Calculated properties

Q: What does ωB97X-D3(BJ) give for gaseous BEt2Cl⁻ (doublet, anion of: chlorodiethylborane) (remark: the ion is at best metastable)?
A: The highest Hirshfeld spin population on one ethyl ligand is 0.16 and the spin population (Hirshfeld) of the chlorine atom is 0.09.